DFT results

DFT (r2SCAN) run on K3Mg2HgF9 (space group P-3m1, no. 164) finished: nearest neighbours (Mg–F) = 1.97 Å, nearest neighbours (Hg–F) = 2.26 Å, nearest neighbours (K–F) = 2.88 Å
DFT (r2SCAN) run on AgAu3Zn6 (space group P2_1/m, no. 11) finished: states at the Fermi level = 0.24 per eV per atom